First-principles data

crystal	space group	method	formation energy [eV/atom]
Be2SrAs2	P-3m1	DFT-PBEsol	-0.60
Cu2La2Sb2N	I4/mmm	DFT-PBEsol	-0.55
In4AlAs4Sb	R3m	PET-MAD-S 1.6+D3(BJ) (machine-learned potential)	-0.35
Cs2Li2Cd2Se3S	C2	PET-MAD-S 1.6 (machine-learned potential)	-1.26
NbTi3N4	Pmmm	MACE-MPA-0 (machine-learned potential)	-1.58
LaAlSeS	Pm	RPA@r²SCAN	-1.64
ordered ZnCl1.5Br0.5	Pmm2	HSE06+D3(BJ)	-1.31
LuTiSi	P4/nmm	r²SCAN+SOC	-0.73